[HSE06 ΔSCF on r2SCAN+rVV10 geometries] bare Ge(100), with buckled dimers (p(2×2)), C atom (in C4H12NSi; bonded to 3 H and C; one of 2 alike) of the adsorbed product of the step SiH2(NEt2)2 → SiH2(NEt2)* + NEt2*, coverage 0.78 per nm² (remark: not checked against measurements; the product may have lower forms): ΔEB(C 1s) versus C bonded to 3 H and C in H2Si(NEt2)2 vapour = -1.09 eV
[r2SCAN+rVV10] fluorinated monoclinic HfO2(001), with 7.6 bridging F per nm², O atom (bonded to H and C; donating an H bond to O) of intact adsorbed hexafluoroacetylacetone (enol), coverage 0.95 per nm² (remark: one of several forms of this termination; the surface is metastable, as it has a lower form; at best metastable, as a reacted form is lower): r(O-H) = 0.97 Å, r(O-C) = 1.39 Å, H···O distance as donor D in D–H···O = 2.08 Å, height above the topmost non-hydrogen atom of the adsorbate-free surface = 1.6 Å
[PBE0-D3(BJ) on r2SCAN+rVV10 geometries] amorphous SrTiO3, reaction Sr-O + HCl → Sr-Cl + H-O of one molecule with one Sr-O bond, at one 2.44 Å bond picked for a low product, with the attacked Sr bonded to 7 O, and the leaving O to 1 Ti and 3 Sr at angles of 100°, 105° and 111° to the bond (remark: a learned potential made the glass): theoretical band gap at Γ of the host cell before the molecule is added = 5.25 eV
[r2SCAN+rVV10] α-cristobalite SiO2(101) with 4.9 single silanols per nm², band of the C-O stretch of CO bonded to Ru (the lower in wavenumber of 2 such; one mode per cell) at the reacting site after the step O-H* + RuCpEt(CO)2 → O-Ru(C5H5)(CO)2* + C2H6, 1.6 nm² cell (remark: the product may have lower forms): ⟨d⟩ of the stretching bonds = 1.151 Å, Cartesian force constant of the bonded pair projected onto the bond axis = 100.0 eV/Å²
[r2SCAN ΔSCF on r2SCAN+rVV10 geometries] fluorinated (111)-oriented bixbyite In2O3 surface with 3.4 μ-F per nm², surface O atom (bonded to H and 3 In; 0.9 Å below the adsorbate-free surface's top heavy atom) beside reacted hexafluoroacetylacetone (enol) (split into C5HF6O2 (on In) and H (on O)), 0.56 nm⁻² coverage (remark: its lab check passed, but had no case like this; other products may be lower): O 1s BE (vs. E_vac of the adsorbate-free surface, one-point calibration to experiment) = 537.84 eV, O 1s binding energy shift relative to the substrate peak = 2.45 eV, ΔBE_initial(O 1s) vs. substrate peak = 1.48 eV, O 1s final-state shift vs. the substrate line = 0.97 eV
[DFT-r2SCAN] amorphous oxide of In and Ga in the atomic ratio 1:5, 11 O atoms (those within 4 Å of the defect) at an O vacancy (charge 0; the missing O was bonded to 3 Ga; nearest metals Ga at 1.5 Å, Ga at 1.5 Å, Ga at 3.4 Å, Ga at 3.7 Å and Ga at 3.7 Å) (remark: not checked against measurements; a learned potential made the glass; includes a lasting rearrangement of the glass): initial-state contribution to the mean oxygen 1s binding-energy shift from the same atoms in the absence of the defect = -0.17 eV
[DFT-r2SCAN] VN (space group P-6m2), Mg migration by the vacancy mechanism, on V's site, paired with a vacancy of V (remark: not checked against measurements; a structure wasn't relaxed in its final electronic state): solute–vacancy binding enthalpy at 0 K (positive when the pair is bound) = 0.57 eV
[DFT-r2SCAN] amorphous oxide of In and Ga in the atomic ratio 2:1, O atom (bonded to 3 In; 2.64 Å from the defect) at an O vacancy (charge +2; the missing O was bonded to 2 In and 1 Ga; nearest metals Ga at 2.0 Å, In at 2.0 Å, In at 2.5 Å, In at 3.4 Å and In at 3.4 Å) (remark: such values missed their lab check; a learned potential made the glass): ¹⁷O C_Q = 4.54 MHz, quadrupole asymmetry parameter η = 0.47
[transition-state theory with Eckart tunneling on PW6B95-D3(BJ)//ωB97X-D3(BJ)] the gas-phase reaction WF6 + SiCl(OSiH3)3 → WClF5 + SiF(OSiH3)3, second reactant: a molecular model of a chloride; surface modeled: silica (remark: not checked against measurements): decadic logarithm of the reaction rate constant in cm³ per molecule per second at 100 °C in the high-pressure limit = -32.2, decadic logarithm of the reaction rate constant in cm³ per molecule per second at 200 °C in the high-pressure limit = -28.7, decadic logarithm of the reaction rate constant in cm³ per molecule per second at 300 °C in the high-pressure limit = -26.5, decadic logarithm of the reaction rate constant in cm³ per molecule per second at 400 °C in the high-pressure limit = -24.9
[transition-state theory on rev-vdW-DF2//r2SCAN+rVV10] β-ZrF4(100) with one added ZrF4 unit, ligand transfer F* + SOCl2 → Cl* + SOFCl, which hands Cl to the added Zr atom (originally bonded to 6 F), surface unit cell of 1.54 nm² (remark: r2SCAN+rVV10 missed its lab check on barriers; a higher saddle may lie on the way; the barrier may be largely the molecule's release from another site): log10 of the rate per vacant site in s⁻¹ for barrier crossing from the gas phase, 1 Torr and 150 °C = -4.7, log10 of the rate per vacant site in s⁻¹ for barrier crossing from the gas phase, 1 Torr and 250 °C = -3.7, log10 of the rate per vacant site in s⁻¹ for barrier crossing from the gas phase, 1 Torr and 350 °C = -3.0, lg(k/s⁻¹) at 150 °C, reactant already adsorbed = 0.7, lg(k/s⁻¹) at 250 °C, reactant already adsorbed = 3.1, lg(k/s⁻¹) at 350 °C, reactant already adsorbed = 4.7
[r2SCAN+rVV10//rev-vdW-DF2] the reaction cyclo[CH(O)CHCHCHCH]* → (Cp)* + O* on Pt(111) (remark: not checked against measurements): surface reaction energy ΔE, each adsorbate in its own cell = -0.33 eV
[r2SCAN+rVV10] a 5-atom Pd cluster on Ag(111), unreacted with the surface (remark: this method missed its lab check; rests on an intact structure that is metastable against reacting with the surface): energy change on going from the flat-lying to the heaped or upright form = 0.86 eV